Computed values

BaCd2CSe [P3m1, no. 156], (0001) in-plane biaxial strain of +2%
functional: LDA
energy relative to the unstrained cell: 6.092 meV/atom
mean in-plane stress, positive in tension: 2.105 GPa

HgZnSeTe [R3m], -3% biaxial strain in the (10-10) plane, other dimensions held
functional: PBEsol
energy relative to the unstrained cell: 19.53 meV/atom
mean in-plane stress, positive in tension: -3.682 GPa

FePtNi2 [Pmm2, no. 25], -4.5% biaxial strain in (001), no Poisson relaxation
functional: EAM (force field)
energy relative to the unstrained cell: 66.18 meV/atom
mean in-plane stress, positive in tension: -22.50 GPa

InTe [P63/mmc, no. 194], (0001) in-plane biaxial strain of -3.6%
functional: r2SCAN+D3(BJ)
energy relative to the unstrained cell: 22.18 meV/atom
mean in-plane stress, positive in tension: -2.815 GPa

Co8GeSi7 [R3, no. 146], [0001]–[1-100] shear strain: +5.4%
functional: MACE-MPA-0 (machine-learned potential)
energy relative to the unstrained cell: 12.01 meV/atom
shear stress: 6.429 GPa

Ga2NP [P3m1, no. 156], (0001) in-plane biaxial strain of +3%
functional: PBEsol
energy relative to the unstrained cell: 17.72 meV/atom
mean in-plane stress, positive in tension: 5.931 GPa

BaMnPBi [I4/mmm, no. 139], -4.5% [001] uniaxial strain
functional: MACE-MPA-0 (machine-learned potential)
remark: not the ground state
energy relative to the unstrained cell: 12.35 meV/atom
uniaxial stress, positive in tension: -3.356 GPa

MoWO6 [P4/mmm], +1.5% biaxial strain in the (001) plane
functional: PBE
energy relative to the unstrained cell: 10.86 meV/atom
mean in-plane stress, positive in tension: 8.316 GPa

TaP [P-6m2, no. 187], -2.25% biaxial strain in (11-20), no Poisson relaxation
functional: PET-OMat-S (machine-learned potential)
energy relative to the unstrained cell: 26.99 meV/atom
mean in-plane stress, positive in tension: -12.67 GPa

CdHgZn3Te5 [Cm, no. 8], +1% [001] uniaxial strain
functional: Stillinger-Weber (force field)
energy relative to the unstrained cell: 0.392 meV/atom
uniaxial stress, positive in tension: 0.416 GPa

Bi2TeI [R-3m, no. 166], (0001) in-plane biaxial strain of -2.4%
functional: PET-MAD-S 1.6+D3(BJ) (machine-learned potential)
energy relative to the unstrained cell: 6.435 meV/atom
mean in-plane stress, positive in tension: -1.160 GPa

ZnO, [11-20]–[0001] shear strain: +1.5%
functional: LDA
energy relative to the unstrained cell: 0.288 meV/atom
shear stress: 0.560 GPa

Hf5AlSiC3 [R3m, no. 160], (0001) in-plane biaxial strain of -1%
functional: SevenNet-0 (machine-learned potential)
energy relative to the unstrained cell: 2.347 meV/atom
mean in-plane stress, positive in tension: -2.426 GPa

BaSrZr2O6 [P4/mmm, no. 123], (001) in-plane biaxial strain of +0.75%
functional: PBEsol
energy relative to the unstrained cell: 1.760 meV/atom
mean in-plane stress, positive in tension: 2.687 GPa

SnSi3 [R3m], +1.5% biaxial strain in the (0001) plane
functional: LDA
energy relative to the unstrained cell: 5.280 meV/atom
mean in-plane stress, positive in tension: 2.417 GPa

β-BiI, +2% [100] uniaxial strain
functional: PBE+D3(BJ)
energy relative to the unstrained cell: 0.660 meV/atom
uniaxial stress, positive in tension: 0.267 GPa

MgCdTe2 [P4/mmm, no. 123], -1% [001] uniaxial strain
functional: PET-OMAD-S (machine-learned potential)
energy relative to the unstrained cell: 0.827 meV/atom
uniaxial stress, positive in tension: -1.026 GPa

Ge5SiN8 [F-43m, no. 216], (001) in-plane biaxial strain of -2%
functional: PET-MAD-S 1.6+D3(BJ) (machine-learned potential)
energy relative to the unstrained cell: 11.72 meV/atom
mean in-plane stress, positive in tension: -10.20 GPa

Ni4AuCuSn2 [R-3m], -1.5% uniaxial strain along [11-20]
functional: PET-OMat-S (machine-learned potential)
energy relative to the unstrained cell: -0.300 meV/atom
uniaxial stress, positive in tension: 0.450 GPa

rutile SnO2, (001) in-plane biaxial strain of -1%
functional: PBE
energy relative to the unstrained cell: 2.338 meV/atom
mean in-plane stress, positive in tension: -2.721 GPa

SiC [Imm2], -4.5% biaxial strain in the (001) plane
functional: Tersoff (force field)
remark: doubtful: it relaxed to a cell whose proportions differ from the given one's by over 8%
energy relative to the unstrained cell: 246.1 meV/atom
mean in-plane stress, positive in tension: -84.82 GPa

cubic NbC, (001) in-plane biaxial strain of +2.25%
functional: MEAM (force field)
energy relative to the unstrained cell: 20.01 meV/atom
mean in-plane stress, positive in tension: 11.46 GPa

1T-SnSe2 [P-3m1], +2% biaxial strain in the (0001) plane, other dimensions held
functional: PET-OMat-S+D3(BJ) (machine-learned potential)
energy relative to the unstrained cell: 8.069 meV/atom
mean in-plane stress, positive in tension: 2.375 GPa

MnP-type NiSi [Pnma], +6.75% shear strain between [100] and [001]
functional: MACE-MPA-0 (machine-learned potential)
energy relative to the unstrained cell: 21.89 meV/atom
shear stress: 8.381 GPa